Calculated properties

formula, space group, system, functional, remark, result
B19 TiPd, -, -1.2% biaxial strain in the (100) plane, PBEsol, -, lowest optical phonon at the zone centre (negative if imaginary) 76.51 cm⁻¹
K2Ba2BiSb, P-4m2, -, r2SCAN, -, lowest optical phonon at the zone centre (negative if imaginary) 29.41 cm⁻¹
La4N2S2Se, C2/m, -, PET-OMat-S (machine-learned potential), -, lowest optical phonon at the zone centre (negative if imaginary) 76.63 cm⁻¹
NiCu4, I4/m, +1.2% biaxial strain in the (001) plane, PBEsol, -, lowest optical phonon at the zone centre (negative if imaginary) 167.9 cm⁻¹
ordered Mg0.6Zn0.4Se, I-4m2, -, PBEsol, -, lowest optical phonon at the zone centre (negative if imaginary) 46.06 cm⁻¹; mean electronic relative permittivity 5.681; long-wavelength refractive index (mean over directions) 2.383
Fr2CsAuF6, Fm-3m, -, PET-MAD-S 1.6 (machine-learned potential), -, lowest optical phonon at the zone centre (negative if imaginary) -70.32 cm⁻¹
PdCu4Sb, F-43m, at 12 GPa, r2SCAN, -, lowest optical phonon at the zone centre (negative if imaginary) 53.72 cm⁻¹
rock-salt cesium fluoride, Fm-3m, +0.75% biaxial strain in the (001) plane, PBEsol, -, lowest optical phonon at the zone centre (negative if imaginary) 105.7 cm⁻¹
Hf2Co, P-3m1, -, PBEsol, -, lowest optical phonon at the zone centre (negative if imaginary) -91.01 cm⁻¹
InAl2Bi3, Imm2, -, PBEsol, "metallic, and in good metals electrons carry most of the heat; the lattice part leaves out scattering by electrons, so may be too high", lowest optical phonon at the zone centre (negative if imaginary) 29.76 cm⁻¹; mean lattice thermal conductivity at 300 K 6.225 W/(m K); mean lattice thermal conductivity at 300 K with a single isotope of each element 6.227 W/(m K)
GaSnSb, P-3m1, +1.5% uniaxial strain along [1-100], r2SCAN, -, lowest optical phonon at the zone centre (negative if imaginary) 32.05 cm⁻¹
NaPbSeI, R3m, -, PBEsol, -, lowest optical phonon at the zone centre (negative if imaginary) 54.32 cm⁻¹; mean electronic relative permittivity 6.831; mean lattice thermal conductivity at 300 K 1.007 W/(m K); lattice thermal conductivity across the c axis at 300 K 1.151 W/(m K); lattice thermal conductivity along the c axis at 300 K 0.721 W/(m K); mean lattice thermal conductivity at 300 K with a single isotope of each element 1.009 W/(m K)
KCuGaBO4, I-4, -, r2SCAN, -, lowest optical phonon at the zone centre (negative if imaginary) 63.04 cm⁻¹
Y2ZrO3, I4/mmm, on the lattice of Y2ZrN3, MACE-MPA-0 (machine-learned potential), -, lowest optical phonon at the zone centre (negative if imaginary) 91.10 cm⁻¹
PbHg3S2Te2, Amm2, -, PET-OMAD-S (machine-learned potential), -, lowest optical phonon at the zone centre (negative if imaginary) 13.79 cm⁻¹
Al2S3 (aluminium sulfide), C2/m, -1% biaxial strain in the (001) plane, r2SCAN+D3(BJ), -, lowest optical phonon at the zone centre (negative if imaginary) 71.49 cm⁻¹
BeHgZnS3, Imm2, -, r2SCAN, -, lowest optical phonon at the zone centre (negative if imaginary) 33.17 cm⁻¹; mean electronic relative permittivity 6.261; long-wavelength refractive index (mean over directions) 2.502
Ca2SnSb2, Immm, -, PBEsol, -, lowest optical phonon at the zone centre (negative if imaginary) 54.54 cm⁻¹
ScZrTi2P2, I4mm, -, r2SCAN, -, lowest optical phonon at the zone centre (negative if imaginary) 169.2 cm⁻¹
MgZrNi4, F-43m, -, PET-OMat-S (machine-learned potential), -, lowest optical phonon at the zone centre (negative if imaginary) 117.5 cm⁻¹
SiTe2 (silicon ditelluride), Fd-3m, -, MACE-MPA-0 (machine-learned potential), -, lowest optical phonon at the zone centre (negative if imaginary) 47.39 cm⁻¹
Cd3In2GaP3Se3, Cm, -0.8% biaxial strain in the (010) plane, PBEsol, -, lowest optical phonon at the zone centre (negative if imaginary) 41.75 cm⁻¹
stannite-type Cu2ZnSiTe4, -, -, optB88-vdW, -, lowest optical phonon at the zone centre (negative if imaginary) 52.49 cm⁻¹
stannite-type CZTS, -, +2.25% uniaxial strain along [100], PET-OMat-S (machine-learned potential), -, lowest optical phonon at the zone centre (negative if imaginary) 72.05 cm⁻¹